| formula | space group | case | functional | remark | result |
|---|---|---|---|---|---|
| Te–I pair (neutral atoms, isolated) | - | energetically most favorable electronic state identified | scalar-relativistic r2SCAN | - | gap from the lowest to the next electron configuration found with the atoms 0.35 Å apart 0.01 eV; gap from the lowest to the next electron configuration found with the atoms 0.6 Å apart 0.33 eV; gap from the lowest to the next electron configuration found with the atoms 0.7 Å apart 0.07 eV; gap from the lowest to the next electron configuration found with the atoms 0.9 Å apart 0.35 eV; gap from the lowest to the next electron configuration found with the atoms 1 Å apart 0.93 eV |
| overall reaction TiBr₄ (g) + Si₃H₈ (g) → TiSi (s) + 2SiBr₂ (g) + 4H₂ (g) | - | - | r2SCAN+rVV10//rev-vdW-DF2 | this method missed its lab check, putting depositions too far uphill | electronic energy of reaction 3.26 eV; Gibbs free energy of reaction at 200 °C and 1 bar partial pressure of each gas 0.82 eV; Gibbs free energy of reaction at 300 °C and 1 bar partial pressure of each gas 0.36 eV; Gibbs free energy of reaction at 400 °C and 1 bar partial pressure of each gas -0.10 eV |
| HfF₄(100) plus one HfF₄ unit | - | reaction Hf(acac)3* + F* → HfF(acac)3(g) at the added Hf atom (originally bonded to 6 F), 1.52 nm² slab cell | ωB97M-V//r2SCAN+rVV10 | not checked against measurements; a state may be metastable; crowded by its periodic images | energy cost of releasing the etch product from the surface into the gas phase 3.87 eV |
| [Bi(H₂O₂)(OH)(H₂O)₄]²⁺(aq) | - | pentagonal pyramidal, singlet, ligand bound by 1 OH, protonated at O and coordinated O; ligand, in any protonation state: peroxide | ωB97M-V/SMD//B3LYP-D4 with 12 explicit outer waters | - | total intrinsic atomic orbital (IAO) charge on the outer waters 0.53 e |
| one Mg atom filling a monovacancy 4.0 Å beneath the Rh(110) surface | - | - | rev-vdW-DF2 | this method missed its lab check on pure metals | Mg_Rh defect formation energy with chemical potentials from solid Mg and solid Rh -0.85 eV; segregation energy relative to the equivalent site 5.2 Å below the surface (negative if this site is favored) -0.06 eV |
| gas-phase dissociation MeCN → CMe + N | - | parent molecule: acetonitrile | CCSD(T)//ωB97X-D3(BJ) | not checked against measurements | bond dissociation energy at 0 K 9.14 eV |
| Si | Fd3̄m | recoiling Si atom, T = 0 K, 144 atoms, CN = 4 (Si), initial velocity along [-0.6 1 -0.49], 18° off the PKA→bonded neighbor vector, impact parameter b = 0.7 Å to Si 2.2 Å ahead | r2SCAN molecular dynamics | not checked against measurements; may be too low, as the damage wasn't relaxed; from the kinematics of one head-on collision with a free atom | threshold H ion energy for any lasting displacement damage 102 eV; threshold He ion energy for any lasting displacement damage 31.4 eV; threshold B ion energy for any lasting displacement damage 17.1 eV; threshold F ion energy for any lasting displacement damage 14.2 eV; threshold Ar ion energy for any lasting displacement damage 14.1 eV; threshold As ion energy for any lasting displacement damage 17.3 eV |
| tetragonal GeO₂ | - | nearest-neighbor Al_Ge–V_O pair, defect charge of -1 | r2SCAN meta-GGA | such values missed their lab check | O 1s binding energy shift relative to defect-free bulk in the initial-state approximation (single atom 3.6 Å from the defect centre) -0.64 eV |
| amorphous 1:1:2 indium-gallium-zinc oxide | - | O atom (bonded to 1 In and 2 Ga; 2.73 Å from the defect) at an O vacancy holding one H (charge +1; as H on metal; the missing O was bonded to 1 In, 1 Ga and 2 Zn; nearest metals Zn at 1.9 Å, Ga at 1.9 Å, In at 2.2 Å, Zn at 2.4 Å and In at 3.4 Å) | LAK on r2SCAN geometries | such values missed their lab check; a learned potential made the glass | ¹⁷O quadrupolar coupling constant C_Q 4.63 MHz |
| aqueous cleavage of the Ga-O bond of [Ga(OH)3-OSi(OH)3]⁻ (a cluster model of a silicate of Ga) by HF with H3O⁺ | - | 1 M pre-complexed etchant, +3 explicit H2O, new metal-ligand bond forms first | r2SCAN-D4/SMD//B3LYP-D4 | this method missed its lab check; includes the metal's uptake of water; the metal may hold too few waters; forms with a further bridge, which can be much lower, were left out | ΔG_PC relative to isolated reactants (T = 25 °C) -50.1 kJ/mol |
| amorphous 4:1:1 indium-gallium-zinc oxide | - | In atom (bonded to 6 O; 2.74 Å from the defect) at an O vacancy holding two H (charge +2; as one H on metal and a hydroxyl; the missing O was bonded to 3 In and 1 Zn; nearest metals Zn at 1.9 Å, In at 2.1 Å, In at 2.2 Å, In at 2.4 Å and In at 3.6 Å) | HSE06 on r2SCAN geometries | such values missed their lab check, which had only other elements; a learned potential made the glass | indium-115 quadrupolar coupling C_Q 140 MHz |
| a-Si₂N₂O surface with 1.7 NH₂ nm⁻², 3.4 OH nm⁻² and 3.4 NH nm⁻² | - | reaction O-H* + HfCl4 → O-HfCl3* + HCl at a full inhibitor layer of (dimethylamino)trimethylsilane (bound by SiMe3(NMe2) + H* → SiC3H9* + C2H7N; 2.5 per nm²), surface cell area 1.18 nm², p = 10 Pa | transition-state theory on optB88-vdW//r2SCAN+rVV10 | not checked against measurements; from a constrained structure, not a true saddle; its edge-sharing tetrahedra may be unusually reactive; one patch of a glass that a learned potential made; the slab has a lower form; with estimated vibrations | log10 of the surface reaction rate constant relative to the adsorbed state, k in s⁻¹, T = 250 °C -8.6 |